Computed values

Calculations on Ru substituting for Os in K2OsBr6 in I4/m (1 in 4) with r2SCAN+D3(BJ) yield a density of states N(E) averaged over approximately E_F ± 0.4 eV of 0.347 states/eV per atom, a spin polarization ratio near the Fermi energy of -98.80 %, a M_tot per cell of 8 Bohr magnetons and a highest spin magnetic moment among all atomic sites of 1.468 Bohr magnetons.
Calculations on NiPtW6 in P4/mmm with hybrid DFT (HSE06) yield a density of states N(E) averaged over approximately E_F ± 0.4 eV of 0.617 states/eV per atom.
Calculations on the (110) surface of RuTa8 in I4/mmm (13.8 Å film) with MACE-MPA-0 (machine-learned potential) yield a specific surface energy of 2.5 J m⁻².
With DFT (PBEsol), we obtain for a (0001)-oriented film of Ba (about 14 Å thick, with Sr for the outermost Ba) a ⟨d_NN⟩ of 4.195 Å, a z_max − z_min of the atomic positions of 10.29 Å and a first-neighbor distance from a substitutional site to the film's host atoms of 4.195 Å.
Calculations on a vanadium atom occupying a W lattice site in W2Ta in I4/mmm (1 in 18) with hybrid DFT (HSE06) yield a density of states N(E) averaged over approximately E_F ± 0.4 eV of 0.449 states/eV per atom.
With PET-OMAD-S (machine-learned potential), we obtain for the (010) surface of MoHfN2 in Pnma (4.5 Å film) a specific surface energy of 2.3 J m⁻².
With hybrid DFT (HSE06), we obtain for the (11-20) surface of ScYCTe in P63mc (3.7 Å film) (remark: doubtful: this k-mesh is coarse for a metal) an ionization energy of 4.7 eV.
With hybrid DFT (HSE06), we obtain for MoZr5Hf2C4N4 in Fmm2 (close pair) a density of states N(E) averaged over approximately E_F ± 0.4 eV of 0.198 states/eV per atom.
Calculations on a neutral Au monovacancy (13-fold site) in Ga2CuAu4 in Pbam (28-atom cell, from the pure elements) with hybrid DFT (HSE06) (remark: doubtful: it includes the strain energy of another functional's geometry) yield a defect formation energy of 0.6 eV.
With DFT (r2SCAN), we obtain for the (10-10) surface of TlPdGd in P-62m (13.3 Å film) a net magnetic moment μ of 2.5 Bohr magnetons per atom.
With hybrid DFT (HSE06), we obtain for the (11-20) surface of RhTaBaO6 in P312 (7.9 Å film) an ionization energy of 6.8 eV.
With PET-MAD-S 1.6 (machine-learned potential), we obtain for a neutral Ta monovacancy in Sn2Ta in I4/mcm (24-atom cell, Sn-rich) a defect formation energy of 1.5 eV.
Calculations on Ta3Sn in Pm-3n with GAM yield a density of states N(E) averaged over approximately E_F ± 0.4 eV of 0.958 states/eV per atom.
Calculations on In3Pd4Mg2 in P-3m1 with DFT (PBEsol) yield a density of states N(E) averaged over approximately E_F ± 0.2 eV of 0.376 states/eV per atom.
Calculations on the (110) surface of Co3Ti2Sc in P4/mmm (8.4 Å film) with PBEsol+DMFT yield a largest lasting magnetic moment of any d shell in the paramagnetic regime of 0.258 Bohr magnetons, an instantaneous d-shell moment (maximum over sites) of 1.645 Bohr magnetons and a QP mass enhancement of 1.369.
Calculations on a (010)-oriented film of AlGa2Ru3 (about 13 Å thick ({110} on the underlying cubic axes)) with hybrid DFT (HSE06) yield a density of states N(E) averaged over approximately E_F ± 0.2 eV of 0.724 states/eV per atom.